Simulation summary

VCdO3Cl (100) (Pnma) | r2SCAN | ionization energy 8.2 eV
InAsS (001) (Pnma) | r²SCAN+rVV10 | ionization energy 5.5 eV
LaSr2SbO6 (111) (P21/c) | r2SCAN | ionization energy 5.5 eV
ZnBaCl4 (101) (Pbcn) | r²SCAN+rVV10 | ionization energy 7.6 eV
InCdAsS (010) (Pmn21) | r2SCAN | ionization energy 5.2 eV
Be2CaN2 (001) (I4/mcm) | r2SCAN | ionization energy 2.0 eV
V2Cr2MgS8 (110) (Imm2) | r2SCAN | ionization energy 5.7 eV
HgRb2AsBr6 (111) (Fm-3m) | r²SCAN+rVV10 | ionization energy 6.0 eV